DFT results

compound & space group & case & method & remark & result \\
\hline
C$_{14}$H$_{14}$N$_4$O$_4$ & No. 2 & - & HSE06+D3(BJ) & doubtful & electron effective mass m* 3.06 m₀ \\
SrBi2O4 & C2/m & - & r²SCAN0 & - & theoretical energy gap 4.7 eV \\
L12 Pd$_3$V & - & - & AM05 & doubtful & mean Fermi speed 2.102 10⁵ m/s \\
C$_4$H$_5$N$_3$O$_2$ & No. 1 & +1.5% [100] uniaxial strain & HSE06+BSE & - & E$_b$^exc of the direct-exciton ground state 2.665 eV; photon energy of the first optically allowed exciton resonance 2.270 eV \\